Computed values

Within r2SCAN+rVV10, monoclinic RuTl2Cl4F2 (#12) is found to have a sizes of spin moments (with spin-orbit coupling, Ru) of 1.11 μB.
trigonal V2PdBaO8 (#147) was studied in r2SCAN, where its mean Bader basin volume (Ba) equals 23.9 Å³, its mean Bader basin volume (Pd) equals 10.5 Å³, its mean Bader basin volume (V) equals 7.7 Å³ and its mean Bader basin volume (O) equals 15.0 Å³.
Within r2SCAN, Cs5PuO6 (C2/m) is found to have a hole mass (along [101]) of 1.8 m_e, a hole mass (along b) of 2.3 m_e and a hole mass (at 2° from [10−1]) of 4.5 m_e.
trigonal Mn2PbRbCl8 (#147) was studied in HSE06, where its calculated band gap equals 0.62 eV.
orthorhombic ZrGeSi (#63) was studied in r2SCAN, where its absorption of a small sphere in water (400 to 700 nm) equals 10 μm²/μm³ and its absorption of a small sphere in water (700 to 1350 nm) equals 3.9 μm²/μm³.
orthorhombic Sn3Ga3Sc2 (#47) was studied in r2SCAN, where its permittivity at 633 nm (ε1) equals -19 and its permittivity at 633 nm (ε2) equals 30.
rhombohedral Zn16NiY2 (#160) was studied in r2SCAN, where its wavelength (dip in reflectance) equals 570 nm and its reflectance (dip in reflectance) equals 54 %.
Within r2SCAN+rVV10, orthorhombic MnTeI (#59) is found to have a nearest neighbours (Mn–I) of 2.75 Å and a nearest neighbours (Mn–Te) of 2.76 Å.
Within r2SCAN, tetragonal Au2ScCa2 (#127) is found to have a states at the Fermi level of 0.69 per eV per atom.
Within r2SCAN, hexagonal RuZrSi (#189) is found to have a colour CIELAB (L*) of 78, a colour CIELAB (a*) of 0.00, a colour CIELAB (b*) of 1 and a colour CIELAB (C*) of 1.
Within r2SCAN+rVV10, monoclinic PmLaBr5 (#11) (remark: 4f levels left out) is found to have a calculated band gap of 0.62 eV.
Within r2SCAN+rVV10, monoclinic Y6Si2SbSe3 (#12) is found to have a volume of 25.4 Å³ per atom.